Q: What does DFT-PBEsol give for a neutral interstitial N atom in RhMg2 in Cmcm (36 atoms per supercell)?
A: The density of states within about 0.4 eV of the Fermi energy is 0.304 states/eV per atom.

Q: What does optPBE-vdW give for La6Sc3Pd2Ir10Sb9 in P2 (far pair)?
A: The density of states within about 0.4 eV of the Fermi energy is 0.661 states/eV per atom.